DFT results

compound, space group, case, functional, remark, smallest-magnitude principal value of the ²⁹Si hyperfine tensor [MHz], middle principal silicon-29 HFC value by magnitude [MHz], ²⁹Si A-tensor eigenvalue of greatest magnitude [MHz]
diamond cubic Si, Fd-3m, "N on Si's site next to Sn on Si's site, charge 0, spin 1/2, about C3v symmetry, nucleus: Si with 1 N at 1.87 Å and 3 Si at 2.36 to 2.43 Å, 3.61 Å from the atom with the most spin, mean of 3 alike", HSE, the isotropic part lacks core polarization, 1.43, 6.18, 6.92